formula  theory  ΔHf [eV atom⁻¹]
wurtzite-stannite Cu2ZnGeS4  DFT-PBEsol  -0.5